DFT results

Nb/InP(110) (single adatom, bare surface)
functional: PBEsol
remark: the same calculation in r2SCAN+rVV10 missed its lab check on barriers; the adatom is only metastable, as it can enter the surface; the adatom is metastable, as it's lower once it enters or rearranges the surface; it may sink or react before it hops; it lies within the top layers, so is no ordinary adatom
hopping diffusion barrier in the easiest direction: 1.448 eV

amorphous Ga$_2$O$_3$, O atom (bonded to 3 Ga; to 4 Ga without the defect; 1.72 Å from the defect) at an O vacancy holding one H (charge +1; as H on metal; the missing O was bonded to 3 Ga; nearest metals Ga at 1.8 Å, Ga at 2.1 Å, Ga at 2.4 Å, Ga at 3.2 Å and Ga at 3.5 Å)
functional: HSE06 on r²SCAN geometries
remark: such values missed their lab check; a learned potential made the glass
quadrupole coupling C_Q of ¹⁷O: 5.66 MHz

clean Si(001)-2×1, band of the wag of SiH2 bonded to C and Ge (mixed with the rock of CH3 bonded to Si; Si-C stretch of CH3 bonded to Si; one mode per cell) at the reacting site after the step SiH3CH3(g) → SiH2CH3* + H* (at neighbouring atoms of two dimers in one row (bare Si and bare Ge)), 2.4 nm² cell
functional: rev-vdW-DF2
remark: the product may have lower forms
harmonic wavenumber: 645 cm-1

H-containing amorphous SiOCN (11 at.% H, simulated as Si$_{40}$O$_{40}$N$_{18}$C$_{10}$H$_{14}$), reaction Si-N + CH3OH → Si-OCH3 + H-N of one molecule with one Si-N bond, one site chosen for a low TS energy: bond length 1.74 Å, Si under attack bound to 1 O and 3 N, departing N bound to 3 Si at 110° and 115° from the bond
functional: r²SCAN+rVV10
remark: not checked against measurements; the glass is a bond-switching model
energy of the molecule beside the bond before it reacts (relative to the free gas and the empty glass): -0.80 eV